r2SCAN gives orthorhombic RuGa2 in Fddd, no. 70 (biaxial ε_∥ = +2%, (100) plane) a V/N of 14.4 Å3/atom.
SOGGA gives tetragonal Ag2ScSn in P4/mmm, no. 123 (remark: without LO-TO splitting) an ω_max(Γ) of 233 cm⁻¹.
SCAN predicts that LiTiPdTl in F-43m has a V/N of 15.9 Å3/atom.
PBEsol gives monoclinic K2ScSbTe2S2 in P2/m, no. 10 an electron band mass of 0.38 m₀.
r2SCAN gives orthorhombic Ca2PdNiZn in Imm2, no. 44 (biaxial ε_∥ = +1.5%, (001) plane) a longest Pd–neighbour distance in the first coordination sphere of 3.050 angstrom and a strain perpendicular to the (001) plane of -1.310 %.
MACE-MPA-0 (machine-learned potential) predicts that BaLuPd2P2 in C2/m has a V/N of 21.2 Å3/atom.
r2SCAN predicts that TlAsF6 in R-3 (-3% biaxial strain in the (11-20) plane) has a V/N of 14.5 Å3/atom.
r2SCAN predicts that hexagonal Zr4SnC2Sb in P-6m2, no. 187 has a resistivity ρ at 300 K of 29.3 μΩ·cm.
PBEsol gives tetragonal InTiPt6 in P4/mmm, no. 123 a bulk modulus B of 243 GPa.
RS-DDH gives AlB2N3 in Cm (at 5 GPa) a theoretical lowest direct band-gap energy E_dir of 4.976 eV.
SCAN gives cubic CsNa2As in Fm-3m, no. 225 an electron band mass of 0.13 m₀.
mBJ predicts that rhombohedral ZnSiN2 (zinc silicon nitride) in R-3m, no. 166 has an electron band mass of 0.47 m₀.
r2SCAN gives tetragonal MgTe (magnesium telluride) in P42/mnm, no. 136 (pressure: 2 GPa) (remark: without LO-TO splitting) an ω_max(Γ) of 292 cm⁻¹.
DD-r2SCANH gives CsBrF2 in Pnnm a theoretical lowest direct band-gap energy E_dir of 8.046 eV.
r2SCAN predicts that Al2PAs in P3m1 (-1.5% uniaxial strain along [0001]) has a ΔE vs. the undeformed cell of 2.445 meV per atom and a uniaxial stress (tension positive) of -2.425 GPa.
SevenNet-l3i5 (machine-learned potential) gives tetragonal Ba4SbTe2I in I4/mmm, no. 139 a V/N of 44.9 Å3/atom.
MS-PBEl gives HfV2Al4 in I4/mmm a DOS within ~0.2 eV of E_F of 0.490 states/eV per atom.
HSE06 predicts that hexagonal Na2Be2PAs in P-6m2, no. 187 has a theoretical lowest direct band-gap energy E_dir of 2.225 eV.
HSE06 predicts that tetragonal Hf2Nb2CN3 in P4mm, no. 99 has an E_f of -1.34 eV/atom.
SevenNet-l3i5 (machine-learned potential) predicts that TiNbCo4Al2 in Pmm2 has a VRH shear modulus G of 59.89 GPa, a Young's modulus E in the Hill approximation of 162.1 GPa, a VRH Poisson's ratio of 0.353, an aggregate compressional wave velocity V_P of 6.195 km s⁻¹, an aggregate shear-wave velocity V_S of 2.951 km s⁻¹ and a Debye temperature (elastic) of 420.4 K.
PBEsol gives rhombohedral YLiSTe in R-3m, no. 166 a hole effective mass m_h* harmonically averaged over directions of 0.671 m₀, a VRH shear modulus G of 19.83 GPa, a Young's modulus E in the Hill approximation of 52.48 GPa, a single-crystal elastic constant C11 of 73.30 GPa and a single-crystal elastic constant C12 of 44.12 GPa.
HSE06 gives tetragonal MgTl2SiSe4 in I-42m, no. 121 (biaxial ε_∥ = +2%, (001) plane) a V/N of 28.2 Å3/atom.
HSE06 predicts that PdTe2 in Pnnm (on the lattice of NiTe2) has a DOS within ~0.2 eV of E_F of 0.367 states/eV per atom.
PET-MAD-S 1.6 (machine-learned potential) gives cubic Pt4AlGa3Ge4 in P-43m, no. 215 an E_f of -0.53 eV/atom.